We ran r2SCAN meta-GGA on a lead atom occupying a tin lattice site in BiRbSn (space group P6₃mc, hexagonal) (1 in 8) and found that its lattice constant a is 4.595 Å, its lattice constant c is 13.59 Å, its mean distance from the doped site to its 3 nearest neighbours is 3.072 Å and its change in volume per atom is 0.414 %.

When BrI₂PZn₃ (space group Pm, monoclinic) is calculated with RS-DDH, the computed widest gap near the Fermi level is 3.017 eV and the computed gap between filled and empty levels is 3.017 eV.

When the BiLu₂O₂ (101) surface (space group I4/mmm, tetragonal) (10.9 Å film) is calculated with MACE-MPA-0 (machine-learned potential), the surface energy is 0.7 J/m2.

When a tin atom occupying a gallium lattice site (site 2 of 3) in Ga₈RuZr₂ (space group P4/mmm, tetragonal) (1 in 32) is calculated with HSE06 hybrid DFT, the density of states within about 0.4 eV of the Fermi level is 0.324 states/eV per atom.

When an atomically thin sheet of Cu₂S₅Sb₂ is calculated with HISS+SOC, the density of states within about 0.4 eV of the Fermi level is 0.401 states/eV per atom.

We ran r2SCAN meta-GGA on AsHf₄PSb₂ (space group P3̄m1, trigonal) and found that its volume is 21 Å³/atom.

We ran DFT (PBEsol) on the (001) surface of Ir6NiGa5 (space group Immm) (19.1 Å film) and found that its surface energy is 1.6 J/m2.

When the IrNdP (110) surface (space group I4₁md, tetragonal) (4.3 Å film) is calculated with PBEsol+SOC, the net magnetic moment is 1.1 μB/atom.